1. monoclinic YAgCuTe3 (P21/m, monoclinic): r²SCAN+rVV10 electronic density of states at the Fermi level N(EF) 0.47 per eV per atom
2. tetragonal V2RhAu (P4/mmm, tetragonal): DFT-r2SCAN (remark: With all its spins parallel, the crystal lies 62 meV per spin above this order in r2SCAN, which is far less than in the model. So its spins don't follow the model, and none of these values can be relied on) mean atomic spin moment of vanadium including its induced spin density 1.29 μ_B
3. tetragonal Pt12GaSn3 (P4/mmm, tetragonal): DFT-r2SCAN number of 5s electrons per tin atom in filled states 1.4, EF-referenced center of mass of the occupied Sn 5s partial DOS -8.19 eV, number of 5p electrons per tin atom in filled states 2.5, EF-referenced center of mass of the occupied Sn 5p partial DOS -5.45 eV
4. hexagonal Ti15Si9C (P63mc, hexagonal): DFT-r2SCAN V/N 14.7 A^3/atom
5. orthorhombic ordered Ba0.5Sr0.5Ag (Amm2, orthorhombic): DFT-r2SCAN real part of the relative permittivity at 633 nm -5.4, imaginary part of the dielectric function at 633 nm 9.0
6. monoclinic Zn3Mn3O8 (C2/m, monoclinic): r²SCAN+U effective mass of holes in the b direction 1.4 m₀, effective hole mass 19° away from the [101] direction 1.8 m₀, effective hole mass 15° away from the [10−1] direction 3.9 m₀
7. monoclinic Ca8Ga2Si (C2/m, monoclinic): DFT-r2SCAN magnetisation μ0M 0.063 T, spin polarization at the Fermi level 64 %
8. monoclinic C4H7N3O2 (P21/c, monoclinic): r²SCAN+rVV10 me* (DOS) 6.8 m₀, NC (300 K) 4.5e+20 cm⁻³, energy of the next conduction band above the lowest one 0.00 eV, hole mass 4.9 m₀, m*_DOS,h 4.1 m₀, 300 K effective density of valence-band states NV 2.1e+20 cm⁻³
9. YPt2B2 (C2/c): DFT-r2SCAN maximum ρλ over the transport axes 28.7 ×10⁻¹⁶ Ω m²
10. cubic NiMn5S8 (F-43m, cubic): DFT-r2SCAN 450 nm reflectance 37 %, 550 nm reflectance 34 %, 633 nm reflectance 30 %, 650 nm reflectance 29 %
11. trigonal CrHfSnO6 (P-31c, trigonal): r²SCAN+U magnetic moment per atom 0.22 Bohr magnetons per atom
12. rhombohedral Fr2NiMnF6 (R3m, rhombohedral): r²SCAN+U formation enthalpy -2.78 eV/atom
13. K2LiMgCl5 (Cmc21): r²SCAN+rVV10 electron effective mass 0.44 m₀
14. Mg2TaNb3N6 (C2/m): DFT-r2SCAN ε2^inter(0.5 eV) 52, ε2^inter(0.75 eV) 50, ε2^inter(1 eV) 43, ε2^inter(1.25 eV) 34, ε2^inter(1.5 eV) 23, ε2^inter(2 eV) 17
15. monoclinic BaLaCoO4 (Cm, monoclinic): r²SCAN+U ratio of absorption cross-section to particle volume for a small sphere suspended in water at wavelengths of 400 to 700 nm 7.8 μm²/μm³, ratio of absorption cross-section to particle volume for a small sphere suspended in water at wavelengths of 700 to 1350 nm 15 μm²/μm³
16. Ca2ScTaN4 (P2/m): DFT-r2SCAN stiffness coefficient c44 130 GPa, stiffness coefficient c55 121 GPa, stiffness coefficient c66 144 GPa, stiffness coefficient c15 -2.0 GPa, stiffness coefficient c25 7.6 GPa, stiffness coefficient c35 -4.2 GPa
17. tetragonal Ta4Nb4Pd (I4/mmm, tetragonal): DFT-r2SCAN stiffness coefficient c11 282 GPa, stiffness coefficient c12 165 GPa, stiffness coefficient c13 151 GPa, stiffness coefficient c33 267 GPa, stiffness coefficient c44 65.5 GPa, stiffness coefficient c66 71.6 GPa
18. orthorhombic TiPt3Cu2 (Cmmm, orthorhombic): DFT-r2SCAN 3d-projected local density of states at the Fermi level per eV per titanium atom 0.73, 5d-projected local density of states at the Fermi level per eV per platinum atom 0.23, 3d-projected local density of states at the Fermi level per eV per copper atom 0.12
19. Sr2TiRuO6 (P4/mmm): DFT-r2SCAN EFG Vzz (Sr) 0.21 ×10²¹ V/m², η of the EFG at Sr 0.00, unsigned quadrupole coupling constant (QCC) of Sr 1.57 MHz, highest Sr NQR frequency 0.261 MHz, EFG Vzz (Ti) 0.41 ×10²¹ V/m², η of the EFG at Ti 0.00
20. La8SiTe4S3 (R-3m): r²SCAN+rVV10 EF-referenced center of mass of the occupied Te 5s partial DOS -11.87 eV, number of 5p electrons per tellurium atom in filled states 4.4, EF-referenced center of mass of the occupied Te 5p partial DOS -3.56 eV, number of 3p electrons per sulfur atom in filled states 4.5, EF-referenced center of mass of the occupied S 3p partial DOS -4.63 eV
21. tetragonal La2CoO4 (I4/mmm, tetragonal): DFT-r2SCAN mean atomic spin moment of cobalt including its induced spin density 2.81 μ_B
22. tetragonal Rb3Cu2F7 (I4/mmm, tetragonal): DFT-r2SCAN formation enthalpy -2.45 eV/atom
23. monoclinic V2Ni6Ir (C2/m, monoclinic): DFT-r2SCAN real part of the relative permittivity at 633 nm -5.8, imaginary part of the dielectric function at 633 nm 45
24. tetragonal Sc3As2Te (I4/mmm, tetragonal): DFT-r2SCAN CIE L* 66, CIELAB a* -1, b* coordinate in CIELAB colour space -2, chroma (C*ab) 2
25. Rh5Al (Cmmm): DFT-r2SCAN ratio of absorption cross-section to particle volume for a small sphere suspended in water at wavelengths of 400 to 700 nm 9.5 μm²/μm³, ratio of absorption cross-section to particle volume for a small sphere suspended in water at wavelengths of 700 to 1350 nm 2.1 μm²/μm³
26. rhombohedral Rb4IrO6 (R-3c, rhombohedral): DFT-r2SCAN average QTAIM charge of Rb 0.86 e, average QTAIM charge of Ir 2.50 e, average QTAIM charge of O -0.99 e
27. tetragonal Ti4VIr3 (I4/mmm, tetragonal): DFT-r2SCAN logarithmic volume derivative of the magnetic moment 22.3, bulk modulus (K) 217 GPa
28. monoclinic iron diiodide (C2/m, monoclinic): r²SCAN+U+rVV10 average Bader volume per Fe atom 13.2 Å3, average Bader volume per I atom 41.9 Å3
29. PuTiO3Cl (C2/m): r²SCAN+U V/N 15.9 A^3/atom
30. monoclinic Sb2Te2O7 (C2/m, monoclinic): DFT-HSE06 calculated VBM–CBM gap 3.48 eV
31. trigonal CaMgZn2Ga2 (P-3m1, trigonal): DFT-r2SCAN 3d-projected local density of states at the Fermi level per eV per calcium atom 0.41, 3d-projected local density of states at the Fermi level per eV per zinc atom 0.011, 4s-projected local density of states at the Fermi level per eV per gallium atom 0.020, 4p-projected local density of states at the Fermi level per eV per gallium atom 0.47
32. cubic Tb4Ir7Ge6 (Im-3m, cubic): DFT-r2SCAN intraband plasma frequency 2.48 eV, rms electron group velocity at EF 3.67 ×10⁵ m/s, product of electrical resistivity ρ and carrier mean free path λ 32.1 ×10⁻¹⁶ Ω m²